Computed values

Calculations on V<sub>Si</sub>-mediated Se<sub>Si</sub> diffusion in 4H-silicon carbide (path: the lowest for long-range travel within one plane, charge -2) with DFT-PBEsol (remark: not checked against measurements) yield an E<sub>m</sub> of 5.22 eV. With RPBE on r²SCAN geometries, we obtain for Ru diffusing interstitially in TaTiN<sub>2</sub> (No. 141) (chemically ordered alloy) (remark: not checked against measurements) a diffusion barrier along [010] of 0.77 eV, a migration barrier in all three dimensions of 0.91 eV and a highest saddle-point energy along the Ru diffusion path relative to bulk Ru of 8.37 eV. Calculations on Mg migration by the interstitial mechanism in anatase TiO2 (I41/amd) (path: the lowest for long-range travel, charge +2) with DFT (r2SCAN) (remark: not checked against measurements) yield an E<sub>m</sub> of 0.64 eV, a pressure derivative of the migration barrier, dE_m/dP of 2.0 Å3, a strain derivative of the migration barrier for biaxial strain in the (001) plane (tensile positive) of 65 meV/%, a smallest signed change in migration barrier per unit tensile strain over all orientations, uniaxial stress along [100] of -64 meV/% and a maximum strain derivative of the migration barrier over orientations, uniaxial stress along [100] (tensile strain positive) of 117 meV/%. With RPBE, we obtain for the Al vacancy on Al-terminated A15 Mo3Al(210) (ideal cut, lowest-energy termination) (remark: the same calculation in r2SCAN missed its lab check on pure metals' adatoms; this ideal face wouldn't be stable in equilibrium) a diffusion barrier E<sub>m</sub> along [001] of 1.73 eV and an E<sub>a</sub> of diffusion ∥ [001], formation energy included, stoichiometric crystal at 300 °C of 2.79 eV. Calculations on Ti diffusion via vacancies in nickel monoaluminide (NiAl) (No. 221) (occupying the Al lattice site, associated with a missing Al atom) with RPBE on r²SCAN geometries (remark: not checked against measurements; an upper bound; activation energies built on it missed their lab check) yield a migration barrier in all three dimensions of 1.75 eV and a peak energy of the highest impurity–vacancy exchange step, measured from the most strongly bound impurity–vacancy pair of 1.63 eV. Calculations on diffusion of the interstitial H along the (211) twin boundary in C11b WSi2 with RPBE (remark: not checked against measurements) yield a diffusion barrier along [1-20] of 0.39 eV, a diffusion barrier along [21-5] of 0.39 eV, a lowest-direction migration energy relative to bulk of 0.08 eV and a migration barrier in the easiest direction minus the bulk's, plus the segregation energy of -0.74 eV. Calculations on H diffusing interstitially in zinc-blende ZnS (No. 216) (path: the lowest for long-range travel, charge +1) with DFT (r2SCAN) (remark: not checked against measurements) yield an E<sub>m</sub> of 0.62 eV, a pressure derivative of the migration barrier, dE_m/dP of -5.6 Å3, a dE_m/dε for in-plane biaxial strain, (001) plane (ε > 0 in tension, min. over orientations) of 1 meV/%, a strain derivative of the migration barrier for biaxial strain in the (001) plane (tensile positive), maximum over orientations of 64 meV/%, a smallest signed change in migration barrier per unit tensile strain over all orientations, uniaxial stress along [110] of 1 meV/% and a maximum strain derivative of the migration barrier over orientations, uniaxial stress along [110] (tensile strain positive) of 62 meV/%. With DD-r²SCAN, we obtain for V<sub>O</sub>-mediated Cl<sub>O</sub> diffusion in sapphire (aluminum oxide) (path: the lowest for long-range travel within one plane, charge +1) (remark: not checked against measurements) an E<sub>m</sub> of 5.22 eV. Calculations on Au diffusion via vacancies in copper dialuminide (CuAl<sub>2</sub>) (No. 140) (occupying the Al lattice site, associated with a missing Al atom) with RPBE on r²SCAN geometries (remark: not checked against measurements; an upper bound; activation energies built on it missed their lab check) yield a diffusion barrier along [001] of 0.44 eV, an upper limit of the migration energy within the (110) plane of 0.65 eV, an upper-bound activation energy for migration in three dimensions of 0.75 eV and a peak energy of the highest impurity–vacancy exchange step, measured from the most strongly bound impurity–vacancy pair of 0.31 eV. Calculations on Cu diffusing interstitially in AlTa<sub>2</sub>C (No. 194) with PBEsol on r²SCAN geometries (remark: not checked against measurements) yield an in-plane migration barrier, (001) plane of 0.88 eV, an upper-bound activation energy for migration in three dimensions of 8.08 eV and a highest saddle-point energy along the Cu diffusion path relative to bulk Cu of 1.57 eV. Calculations on V_RuV_Si in ruthenium monosilicide (RuSi) (No. 221) with DFT-PBEsol (remark: the same calculation in r2SCAN missed its lab check on diffusion in compounds) yield an E<sub>m</sub> of 2.40 eV, an E<sub>a</sub> of diffusion including the defect formation energy, stoichiometric compound at 300 °C of 4.31 eV and a migration barrier E<sub>m</sub> (reference: lowest metastable intermediate on the minimum-energy path) of 2.40 eV. With PBEsol on r²SCAN geometries, we obtain for Ag diffusion via vacancies in tungsten carbide (WC) (No. 187) (occupying the C lattice site, associated with a missing C atom) (remark: not checked against measurements; an upper bound; activation energies built on it missed their lab check) an in-plane migration barrier, (001) plane of 3.47 eV, an upper-bound activation energy for migration in three dimensions of 5.10 eV and a peak energy of the highest impurity–vacancy exchange step, measured from the most strongly bound impurity–vacancy pair of 1.63 eV. Calculations on Mg migration by the interstitial mechanism in bixbyite In2O3 (Ia-3) (path: the lowest for long-range travel, charge +2) with DFT-PBEsol (remark: not checked against measurements) yield an E<sub>m</sub> of 1.03 eV, a pressure derivative of the migration barrier, dE_m/dP of 6.4 Å3, a dE_m/dε for in-plane biaxial strain, (001) plane (ε > 0 in tension, min. over orientations) of -111 meV/%, a strain derivative of the migration barrier for biaxial strain in the (001) plane (tensile positive), maximum over orientations of -21 meV/%, a smallest signed change in migration barrier per unit tensile strain over all orientations, uniaxial stress along [110] of -87 meV/% and a maximum strain derivative of the migration barrier over orientations, uniaxial stress along [110] (tensile strain positive) of 53 meV/%. With DFT-PBEsol, we obtain for diffusion of the Ni self-interstitial in bulk MnP-type NiSi (remark: not checked against measurements; a path might leave an antisite behind) a migration energy barrier of 2.02 eV. With hybrid DFT (HSE06), we obtain for Sb diffusing interstitially in beta-silicon nitride (No. 176) (path: the lowest for long-range travel along one line, charge +1) (remark: not checked against measurements) an E<sub>m</sub> of 0.09 eV, a pressure derivative of the migration barrier, dE_m/dP of -0.1 Å3, a strain derivative of the migration barrier for biaxial strain in the (001) plane (tensile positive) of -12 meV/% and a slope of the hopping barrier versus tensile strain for uniaxial loading along [100] of -3 meV/%. Calculations on Al diffusing interstitially in indium phosphide (InP) (path: the lowest for long-range travel, charge +3) with DFT (r2SCAN) yield an E<sub>m</sub> of 1.64 eV.